DFT results

compound & case & method & shortest bond from adsorbate N to surface Ir [Å] \\
\hline
NMe3 adsorbed on bare Ir(111) & coverage 0.98 × 10¹⁴ cm⁻², molecular state & vdW-DF2 & 2.44 \\